{"compound": "Au9Li2Cu", "space_group": "Cmmm", "method": "r²SCAN+rVV10", "density of states N(E) averaged over approximately E_F ± 0.4 eV [states/eV per atom]": 0.258}
{"compound": "ordered Ta2.75Nb0.25Cr", "space_group": "Pm-3m", "system": "ε = +2% along [111], all other strain components zero", "method": "DFT-r2SCAN", "density of states N(E) averaged over approximately E_F ± 0.4 eV [states/eV per atom]": 1.218, "energy relative to the unstrained structure [meV/atom]": 4.939, "uniaxial stress σ (positive in tension) [GPa]": 4.829}
{"compound": "LiZrNiIn", "space_group": "P4222", "method": "SG4", "density of states N(E) averaged over approximately E_F ± 0.4 eV [states/eV per atom]": 0.673, "energy relative to the F-43m ordering [meV/atom]": 242.9}
{"compound": "Cu3AuIn5Sn3", "space_group": "Cm", "method": "DFT-r2SCAN", "density of states N(E) averaged over approximately E_F ± 0.4 eV [states/eV per atom]": 0.321}
{"compound": "Ir2CoPdSi2", "space_group": "P3m1", "system": "(0001) in-plane biaxial strain of -3%", "method": "vdW-DF-C09", "density of states N(E) averaged over approximately E_F ± 0.4 eV [states/eV per atom]": 0.660, "near-E_F spin polarization [%]": -31.49, "highest spin magnetic moment among all atomic sites [Bohr magnetons]": 1.314}
{"compound": "V2TaNbO8", "space_group": "Cmm2", "system": "NSP calculation", "method": "DFT-PBEsol", "density of states N(E) averaged over approximately E_F ± 0.4 eV [states/eV per atom]": 0.629, "energy relative to the solution obtained from ferromagnetic initial spins [meV per V atom]": 293.1}
{"compound": "Hf7TiC2N2", "space_group": "Pmm2", "method": "BEEF-vdW", "density of states N(E) averaged over approximately E_F ± 0.4 eV [states/eV per atom]": 0.510}
{"compound": "AlB2-type manganese diboride", "system": "shear strain of +3.38% between the [1-100] and [0001] directions", "method": "DFT-HSE06", "density of states N(E) averaged over approximately E_F ± 0.4 eV [states/eV per atom]": 0.070}
{"compound": "Hf3ZrSe3Te5", "space_group": "P3m1", "system": "at 3 GPa", "method": "r²SCAN+rVV10", "density of states N(E) averaged over approximately E_F ± 0.4 eV [states/eV per atom]": 0.215}
{"compound": "Fe6Cu3PdNi2", "space_group": "P4/mmm", "system": "(001) in-plane biaxial strain of -2.25%, no out-of-plane cell relaxation", "method": "DFT-PBEsol", "density of states N(E) averaged over approximately E_F ± 0.4 eV [states/eV per atom]": 0.822, "near-E_F spin polarization [%]": -40.37, "highest spin magnetic moment among all atomic sites [Bohr magnetons]": 2.589, "energy relative to the unstrained structure [meV/atom]": 16.41, "direction-averaged in-plane stress σ_ip (positive for tension) [GPa]": -10.30}
{"compound": "Sn5Te7", "space_group": "P-3m1", "method": "r²SCAN+rVV10", "density of states N(E) averaged over approximately E_F ± 0.4 eV [states/eV per atom]": 0.491}
{"compound": "MoRu12", "space_group": "Im-3", "method": "DFT-r2SCAN", "density of states N(E) averaged over approximately E_F ± 0.4 eV [states/eV per atom]": 1.077}